DFT results

Task: estimate the PET-OMAD-S (machine-learned potential) result for chalcopyrite ZnGeP2 (uniaxially strained by +3% along [110]).
Answer: E(ε) − E(0) 6.576 meV atom⁻¹ and uniaxial stress (+ tensile, − compressive) 3.472 GPa